* Au-Tl compound Au$_4$Tl$_3$ [No. 166]: PBEsol, Reuss's bound at 300 K Reuss-averaged bulk modulus at 300 K (PBEsol) 68 GPa
* Li4PdCd3 [I4/mmm]: PBEsol, Reuss's bound at 300 K Reuss-averaged bulk modulus at 300 K (PBEsol) 38.5 GPa
* Li-Cu-Al compound LiCuAl [No. 189]: PBEsol, Reuss's bound at 300 K Reuss-averaged bulk modulus at 300 K (PBEsol) 68 GPa
* Pr-Mg-Pd-Zn compound PrMgPdZn$_3$ [No. 160]: PBEsol, Reuss's bound at 300 K Reuss-averaged bulk modulus at 300 K (PBEsol) 81.4 GPa
* AlGe$_3$Si$_6$ [No. 44]: PBEsol, Reuss's bound at 300 K Reuss-averaged bulk modulus at 300 K (PBEsol) 78 GPa
* LiSi [I41/a]: PBEsol, Reuss's bound at 300 K Reuss-averaged bulk modulus at 300 K (PBEsol) 50.6 GPa
* Mo-Al compound Mo$_3$Al$_8$ [No. 12]: PBEsol, Reuss's bound at 300 K Reuss-averaged bulk modulus at 300 K (PBEsol) 143.9 GPa
* Zr2SnSb3 [P-4m2]: PBEsol, Reuss's bound at 300 K Reuss-averaged bulk modulus at 300 K (PBEsol) 91 GPa
* Ti3Mo2Ga3H [P63/mcm]: PBEsol, Reuss's bound at 300 K Reuss-averaged bulk modulus at 300 K (PBEsol) 161.1 GPa
* Rh2PaP2 [P-3m1]: PBEsol, Reuss's bound at 300 K Reuss-averaged bulk modulus at 300 K (PBEsol) 182 GPa
* V14OsSb [Pm-3m]: PBEsol, Reuss's bound at 300 K Reuss-averaged bulk modulus at 300 K (PBEsol) 202.4 GPa
* Sc-Zr compound ScZr [No. 227]: PBEsol, Reuss's bound at 300 K Reuss-averaged bulk modulus at 300 K (PBEsol) 72 GPa
* Sc$_2$CSb [No. 194]: PBEsol, Reuss's bound at 300 K Reuss-averaged bulk modulus at 300 K (PBEsol) 100.2 GPa
* scandium zirconium carbide (ScZr$_2$C$_3$) [No. 164]: PBEsol, Reuss's bound at 300 K Reuss-averaged bulk modulus at 300 K (PBEsol) 200.1 GPa
* Ga3Al2SiSb4 [P1]: PBEsol, Reuss's bound at 300 K Reuss-averaged bulk modulus at 300 K (PBEsol) 53.5 GPa
* ZrMoP [P-62m]: PBEsol, Reuss's bound at 300 K Reuss-averaged bulk modulus at 300 K (PBEsol) 207.6 GPa
* neodymium rhenium silicide (NdRe$_6$Si$_2$) [No. 139]: PBEsol, Reuss's bound at 300 K Reuss-averaged bulk modulus at 300 K (PBEsol) 224 GPa
* Na-Pd-In compound NaPd$_2$In [No. 139]: PBEsol, Reuss's bound at 300 K Reuss-averaged bulk modulus at 300 K (PBEsol) 92 GPa
* erbium aluminum silicide (Er$_2$AlSi$_2$) [No. 71]: PBEsol, Reuss's bound at 300 K Reuss-averaged bulk modulus at 300 K (PBEsol) 94 GPa
* Ca4MgRh6Sb6 [Im-3m]: PBEsol, Reuss's bound at 300 K Reuss-averaged bulk modulus at 300 K (PBEsol) 87.2 GPa
* Hg$_4$SbTe$_3$ [No. 215]: PBEsol, Reuss's bound at 300 K Reuss-averaged bulk modulus at 300 K (PBEsol) 40.8 GPa
* La3Sc [Pm-3m]: PBEsol, Reuss's bound at 300 K Reuss-averaged bulk modulus at 300 K (PBEsol) 33 GPa
* samarium thorium aluminum carbide (Sm$_2$ThAlC) [No. 131]: PBEsol, Reuss's bound at 300 K Reuss-averaged bulk modulus at 300 K (PBEsol) 79 GPa
* Zr$_7$B$_{10}$N$_2$ [No. 166]: PBEsol, Reuss's bound at 300 K Reuss-averaged bulk modulus at 300 K (PBEsol) 245.4 GPa
* thorium iron boride (ThFe$_2$B$_6$) [No. 71]: PBEsol, Reuss's bound at 300 K Reuss-averaged bulk modulus at 300 K (PBEsol) 253.7 GPa
* Pm-Er-In compound PmErIn$_2$ [No. 225]: PBEsol, Reuss's bound at 300 K Reuss-averaged bulk modulus at 300 K (PBEsol) 60 GPa
* lutetium palladium arsenide (LuPdAs) [No. 189]: PBEsol, Reuss's bound at 300 K Reuss-averaged bulk modulus at 300 K (PBEsol) 118.9 GPa
* Cu-Zn-Ga compound Cu$_2$ZnGa [No. 59]: PBEsol, Reuss's bound at 300 K Reuss-averaged bulk modulus at 300 K (PBEsol) 119.5 GPa
* La-Th compound La$_3$Th [No. 221]: PBEsol, Reuss's bound at 300 K Reuss-averaged bulk modulus at 300 K (PBEsol) 32.9 GPa
* lithium titanium tungsten oxide (Li$_2$TiWO$_6$) [No. 146]: PBEsol, Reuss's bound at 300 K Reuss-averaged bulk modulus at 300 K (PBEsol) 109 GPa
* Sr2TiNbO6 [I4/m]: PBEsol, Reuss's bound at 300 K Reuss-averaged bulk modulus at 300 K (PBEsol) 169 GPa
* cubic antiperovskite Ni$_3$ZnN: PBEsol, Reuss's bound at 300 K Reuss-averaged bulk modulus at 300 K (PBEsol) 210 GPa